SiS (#36), (010) face by HSE06, as a correction to r²SCAN+rVV10 → HSE06 depth of the valence band maximum below the vacuum level 5.34 eV, EA (HSE06) 4.56 eV